{"compound": "BaZrSb2", "space_group": "R-3m", "method": "r²SCAN+rVV10", "DOS at the Fermi level (SOC included) [per eV per atom]": 0.20}
{"compound": "Ti2NbAuN", "space_group": "P4/mmm", "method": "r2SCAN", "DOS at the Fermi level (SOC included) [per eV per atom]": 0.50}
{"compound": "cubic Os4PrSb12", "space_group": "Im-3, #204", "method": "r2SCAN", "DOS at the Fermi level (SOC included) [per eV per atom]": 0.58}
{"compound": "monoclinic Cu3Ga2Pt4", "space_group": "C2/m, #12", "method": "r2SCAN", "DOS at the Fermi level (SOC included) [per eV per atom]": 0.26}